DFT results

Compound	Case	Method	Result
gas-phase reaction Pt(dmp)2 → Pt(dmp) + dmp	dmp: 3-dimethylaminopropyl	PBE0-D3(BJ)	initial-state Pt-C bond length for the ligand that is lost 2.019 Å; initial-state Pt-N bond length for the ligand that is lost 2.232 Å; total WMBO to the leaving ligand 0.97; sum of Bader atomic charges over the leaving ligand in the reactant -0.13 e; electronic dissociation energy with fragments kept at their geometries in the reactant 480 kJ mol⁻¹
gas-phase reaction Pt(CO)3(PMe3) → Pt(CO)2(PMe3) + CO	-	PBE0-D3(BJ)	initial-state Pt-C bond length for the ligand that is lost 1.926 Å; total WMBO to the leaving ligand 0.75; relaxed force constant of the breaking bond 252 N/m; sum of Bader atomic charges over the leaving ligand in the reactant -0.16 e; electronic dissociation energy with fragments kept at their geometries in the reactant 183 kJ mol⁻¹
gas-phase reaction PtMe2(cod) → PtMe(cod) + Me	cod: 1,5-cyclooctadiene	PBE0-D3(BJ)	initial-state Pt-C bond length for the ligand that is lost 2.052 Å; total WMBO to the leaving ligand 0.70; relaxed force constant of the breaking bond 246 N/m; sum of Bader atomic charges over the leaving ligand in the reactant -0.25 e; electronic dissociation energy with fragments kept at their geometries in the reactant 350 kJ mol⁻¹
gas-phase reaction Pt(CO)2 → Pt(CO) + CO	-	PBE0-D3(BJ)	initial-state Pt-C bond length for the ligand that is lost 1.888 Å; total WMBO to the leaving ligand 0.88; relaxed force constant of the breaking bond 293 N/m; sum of Bader atomic charges over the leaving ligand in the reactant -0.05 e; electronic dissociation energy with fragments kept at their geometries in the reactant 241 kJ mol⁻¹